Crystal  Symmetry  Case  Method  Remark  Result  expt.
K3AlF6  I4/m  -  PET-MAD-S 1.6+D3(BJ) (machine-learned potential)  -  heat of formation -3.49 eV/atom  K3AlF6 (I41/a): formation enthalpy -3358.1 kJ/mol
Nb8AlCr3Mo4  Pm-3m  -  DFT (PBEsol)  -  reflectance at 589 nm 60.79 %; 589 nm refractive index 4.138; k (589 nm) 3.977; 193 nm refractive index 0.904; k (193 nm) 2.890  -
Ti4CoNi3  P-1  P-1 order with 50% unlike pairs  DFT (LDA)  -  mean density of states in a window of roughly ±0.4 eV centred on E_F 0.893 states/eV per atom  -
Zr4Pd5In  P4/mmm  +2% uniaxial strain along [110], other dimensions held  DFT (r2SCAN)  -  average nearest-neighbour interatomic distance 2.852 Å; minimum first-shell coordination distance d_min of Zr 2.796 Å; longest center-to-vertex distance in the Zr coordination polyhedron 3.389 Å  -
InAuSb  F-43m  -  DFT (PBEsol)  -  mean density of states in a window of roughly ±0.2 eV centred on E_F 0.554 states/eV per atom; mean magnitude of the group velocity on the Fermi surface 8.035 10⁵ m/s  -
Hf4GaO8  F-43m  -1% biaxial strain in the (001) plane  DFT (r2SCAN)  -  mean density of states in a window of roughly ±0.4 eV centred on E_F 0.224 states/eV per atom; strain-induced change in total energy 1.193 meV per atom; mean in-plane stress (negative in compression) -1.183 GPa  -
Nb2Sn2S7Se  P3m1  -  rev-vdW-DF2  -  heat of formation -0.65 eV/atom  -
PbZn7O8  P3m1  +4.5% equibiaxial strain in (0001)  hybrid DFT (HSE06)  -  calculated smallest direct gap 3.170 eV  -
In2Al5P3As4  R3m  -  PET-OMat-S (machine-learned potential)  without LO-TO splitting  highest Γ-point phonon frequency 433 cm^-1  -
ordered GeS1.5Te0.5  -  2D slab, strained +0.8% along both in-plane axes  DFT (PBEsol)  doubtful  electron work function 5.31 eV  -
ordered In0.5Ga0.5Se0.875Te0.125  P3m1  -  HSE06+D3(BJ)  -  calculated smallest direct gap 0.910 eV  -
GaVO4  C2/m  -  hybrid DFT (HSE06)  -  calculated band gap E_g 3.62 eV  -
vysotskite (PdS)  P4_2/m  ε_[100] = +2.4%, uniaxial  hybrid DFT (HSE06)  -  calculated smallest direct gap 1.073 eV; strain-induced change in total energy 3.442 meV per atom; uniaxial normal stress (compression negative) 2.761 GPa  unstrained PdS (P42/m): band gap 1.6 eV
AlBNSb  P3m1  -  DFT (r2SCAN)  doubtful: it includes the strain energy of another functional's geometry  heat of formation 0.11 eV/atom  -
Hf4CN3  Cmmm  on the lattice of Ti4CN3  DFT (PBEsol)  -  mean density of states in a window of roughly ±0.2 eV centred on E_F 0.219 states/eV per atom  -
CaOsF6  R-3m  -  DFT (PBEsol)  -  mean atomic volume 12.5 Å^3/atom  -
SnPt2S3Se3  P3m1  -  PET-OMat-S+D3(BJ) (machine-learned potential)  doubtful: it relaxed to a cell whose proportions differ from the given one's by over 8%  mean atomic volume 20.1 Å^3/atom  -
ordered Ta1.25Nb0.75MnIn  I4mm  at 7.5 GPa  rSCAN  -  mean density of states in a window of roughly ±0.4 eV centred on E_F 0.620 states/eV per atom  -
MnCo3  P6_3/mmc  -  DFT (r2SCAN)  -  mean atomic volume 11.6 Å^3/atom  -
FeNb2S6  Cm  -  DFT (LDA)  -  conduction-band effective mass 0.49 mₑ  -
SrNa2S2  P-3m1  on the lattice of SrAg2S2  hybrid DFT (HSE06)  -  calculated smallest direct gap 4.372 eV  -
PtCuAl6  P4/mmm  at 12 GPa  DFT (r2SCAN)  -  cell length a 3.843 Å; c lattice constant 7.426 Å; density ρ 6.369 g/cc; average nearest-neighbour interatomic distance 2.617 Å; minimum first-shell coordination distance d_min of Al 2.584 Å; longest center-to-vertex distance in the Al coordination polyhedron 2.763 Å  -
ordered In0.6Ga0.4As0.4Sb0.6  Cm  -  DFT (r2SCAN)  -  density ρ 5.549 g/cc; average nearest-neighbour interatomic distance 2.606 Å; cell length a 14.54 Å; unit-cell edge length b 4.384 Å; c lattice constant 10.78 Å; β (conventional cell) 119.5 °  -
VSn2S4Se2  Cm  FM state  rVV10  -  magnetic moment per atom 0.10 μB per atom  -
Fe3Al5  P4/mmm  -  DFT (PBEsol)  -  cell length a 2.944 Å; c lattice constant 11.38 Å; density ρ 5.092 g/cc; average nearest-neighbour interatomic distance 2.446 Å  -
DyInSe2  R-3m  -  SevenNet-0 (machine-learned potential)  -  heat of formation -1.32 eV/atom  -
Mn5Pt  Cmmm  -  DFT (r2SCAN)  -  magnetic moment per atom 0.00 μB per atom  -
Fe3PtNi4  Pmmm  ε_[100] = -1%, uniaxial  EAM (force field)  -  mean atomic volume 11.3 Å^3/atom  -
TiNb3Pd12  P-3m1  on the lattice of Zr3TiPd12  DFT (PBEsol)  -  mean density of states in a window of roughly ±0.4 eV centred on E_F 0.931 states/eV per atom  -
SnBr2  Pnma  ε_[001] = +3%, uniaxial  MS1  -  conduction-band effective mass 0.86 mₑ  -
Al4NP2Sb  Pm  -  DFT (r2SCAN)  -  heat of formation -0.49 eV/atom  -
CsGaSe3  Cc  -  hybrid DFT (HSE06)  -  cell length a 8.471 Å; unit-cell edge length b 13.18 Å; c lattice constant 6.962 Å; density ρ 4.129 g/cc; average nearest-neighbour interatomic distance 2.647 Å; β (conventional cell) 114.5 °  -